According to r2SCAN meta-GGA, a Moᵢ center in 4H-carborundum (P6₃mc) (4H polytype, charge state 0) (remark: such values missed their lab check) has a mean initial-state C 1s binding energy shift of 3 atoms at 2.2 Å from the defect centre, relative to the pristine crystal of 0.22 eV and a mean initial-state C 1s binding energy shift of 3 atoms at 2.3 Å from the defect centre, relative to the pristine crystal of 0.57 eV.